DFT results

| compound | symmetry | system | method | remark | result |
|---|---|---|---|---|---|
| H adatom overlayer on Mo(321) | - | cell cross-section 1.11 nm^2 | rev-vdW-DF2 | - | average formation energy per adsorbate at a coverage of 0.9 nm⁻², relative to gas-phase H2 -0.77 eV; average formation energy per adsorbate at a coverage of 2.7 nm⁻², relative to gas-phase H2 -0.75 eV; average formation energy per adsorbate at a coverage of 5.4 nm⁻², relative to gas-phase H2 -0.74 eV; average formation energy per adsorbate at a coverage of 8.1 nm⁻², relative to gas-phase H2 -0.74 eV; average formation energy per adsorbate at a coverage of 10.8 nm⁻², relative to gas-phase H2 -0.73 eV; average formation energy per adsorbate at a coverage of 13.5 nm⁻², relative to gas-phase H2 -0.67 eV |
| H-passivated Si(100)-2×1 with each dimer atom bonded to one H | - | tetrakis(ethylmethylamido)hafnium adsorbed, supercell area 1.18 nm², p_gas = 10 Pa | transition-state theory on rev-vdW-DF2//r²SCAN+rVV10 | not checked against measurements | log10(equilibrium coverage) of the molecularly adsorbed species at 250 °C, as a fraction of sites and with reactions neglected -9.2 |
| otherwise H-passivated (110) surface of Ge | - | band of the Ge-H stretch of GeH bonded to three Ge (2 modes per cell) at the reacting site after the step PH3(g) → PH2* + H* (at two bonded surface atoms (bare Ge and bare Ge)), supercell cross-section 1.4 nm² | rev-vdW-DF2 | the product may have lower forms | ⟨d⟩ of the stretching bonds 1.559 Å |
| methylated a-SiO2 (SiOCH model) with 2.8 Si-CH3 and 1.4 OH per nm² | - | (1-ethyl-1,4-cyclohexadiene)(ethylbenzene)ruthenium adsorbed, simulation cell cross-section 1.45 nm² | r²SCAN+rVV10 | one patch of a glass that a learned potential made; the slab may have a lower form | d_min(Ru_molecule–H_surface) 2.83 Å; net QTAIM (Bader) charge of the adsorbed species 0.04 e |
| HfO2 in the polar orthorhombic Pca2_1 phase | - | (111) film, ε_biax = +2%, homogeneous ferroelectric switching, oxygen-crossing path, Pbcm intermediate structure | PBEsol | the same calculation in r2SCAN+rVV10 missed its lab check; real films switch at far lower fields | intrinsic coercive field from max. dE/dP along the path, forward switching 18.3 MV/cm; Ec (intrinsic, max. path slope, backward) 18.3 MV/cm |
| RuSi | Pm-3m | free-standing 0.43 nm diameter [111] nanowire, 6 atoms per repeat, as Ru3Si3 | PBEsol on rescaled r²SCAN geometries | this method missed its lab check on elements' work functions | work function 4.52 eV |
| AlH(CH3)2* dissociation to Al(CH3)2* and H* on the Al/Ni-terminated NiAl(110) surface at a preadsorbed CO coverage of 8.5 nm⁻² | - | cell cross-section 0.94 nm^2 | optB88-vdW//rev-vdW-DF2 | the same calculation in rev-vdW-DF2 missed its lab check on clean surfaces' barriers | activation energy from the adsorbed reactant 0.28 eV |
| amorphous InGaZnO4 | - | O atom (bonded to 1 In and 2 Zn; 3.58 Å from the defect) at an O vacancy (charge 0; the missing O was bonded to 2 Ga and 2 Zn; nearest metals Ga at 1.4 Å, Zn at 1.6 Å, Zn at 2.3 Å, Ga at 2.4 Å and Zn at 3.5 Å) | r²SCAN | such values missed their lab check; a learned potential made the glass | C_Q(¹⁷O) 4.66 MHz; asymmetry parameter of the nuclear quadrupole interaction 0.28 |
| Si3N4(0001) (β phase, clean surface) | - | band of the N-C stretch of CH3 bonded to N (mixed with the rock of CH3 bonded to C; the higher in wavenumber of 2 such; one mode per cell) at the reacting site after the step Hf(NEtMe)4 → Hf(NEtMe)3* + NEtMe*, supercell cross-section 1.5 nm² | PBEsol | the product may have lower forms | ⟨d⟩ of the stretching bonds 1.451 Å |
| amorphous oxide of In and Zn in the atomic ratio 5:1 | - | O atom (bonded to 3 In; 2.46 Å from the defect) at an O vacancy (charge 0; the missing O was bonded to 4 In; nearest metals In at 2.0 Å, In at 2.1 Å, In at 2.3 Å, In at 2.4 Å and In at 3.5 Å) | LAK on r²SCAN geometries | such values missed their lab check; a learned potential made the glass; it may ionize in a larger cell | C_Q(¹⁷O) 4.80 MHz |
| 4H-SiC | P63mc | S on Si's site, in its lowest form at each charge | DD-r²SCAN | not checked against measurements | lowest diagonal component of the elastic dipole tensor in its principal axes, for charge state +2 and a Fermi level at the valence band edge (positive if it swells the crystal) -10.7 eV; middle eigenvalue of the elastic dipole tensor, charge state +2, EF at the valence band maximum (positive for lattice expansion) -1.8 eV; maximum eigenvalue of the elastic dipole tensor Pij for q = +2 and EF = E_VBM (positive = expansive) -1.8 eV |
| Al10V | Fd-3m, cubic | - | rev-vdW-DF2 | - | enthalpy of formation at 298 K (harmonic approximation) -0.097 eV per atom |